Computed values

Task: estimate the r²SCAN+U result for CrMnLiF6 in P-31c, no. 163.
Answer: magnetisation μ0M 0.90 T
In the lab, CrMnLiF6 (phase not stated) shows a saturation moment per atom of 0.456 μB (4.2 K).

Task: estimate the DFT-r2SCAN result for triclinic Cr2K2O7.
Answer: density-of-states mass of conduction electrons 20 mₑ, effective density of states in the conduction band at room temperature 2.3e+21 cm⁻³, ΔE to next CB 0.00 eV, effective mass of holes 35 mₑ, density-of-states mass md* for holes 16 mₑ and NV (300 K) 1.5e+21 cm⁻³

Q: What does DFT-r2SCAN give for BaMgAu5Si2 in P4/mmm?
A: The interband ε2 at 0.5 eV is 38, the interband ε2 at 0.75 eV is 21, the interband ε2 at 1 eV is 21, the interband ε2 at 1.25 eV is 21, the interband ε2 at 1.5 eV is 29 and the interband ε2 at 2 eV is 14.

Q: What does DFT-r2SCAN give for NpYAs2 in P4/mmm, no. 123?
A: The arsenic 4p occupation number per atom is 3.8 and the centre of gravity of the occupied As 4p states with respect to the Fermi energy is -2.42 eV.